With transition-state theory on r2SCAN+rVV10 (no better than guessing on published processes), we obtain for the initial uptake of RuO4 with no inhibitor on bare Ru(0001) versus amorphous SiO2 with 4.1 F per nm² (10 Pa precursor partial pressure) (remark: this method missed its lab check on sticking probabilities; first steps on ideal surfaces, not a film's selectivity; one patch of a glass that a learned potential made; the limits are for a further step that takes 1 s or no time; the slab has a lower form; this approach missed its lab check on selectivity; uptake on Ru(0001) may be too high; uptake on fluorinated SiO2 may be too high) a lower limit of log10 of the uptake rate on Ru(0001) over that on fluorinated SiO2 (150 °C) of 11.2, a lower limit of log10 of the uptake rate on Ru(0001) over that on fluorinated SiO2 (250 °C) of 9.9, a lower limit of log10 of the uptake rate on Ru(0001) over that on fluorinated SiO2 (350 °C) of 8.9, a upper limit of log10 of the uptake rate on Ru(0001) over that on fluorinated SiO2 (150 °C) of 23.9, a upper limit of log10 of the uptake rate on Ru(0001) over that on fluorinated SiO2 (250 °C) of 22.5 and a upper limit of log10 of the uptake rate on Ru(0001) over that on fluorinated SiO2 (350 °C) of 21.5.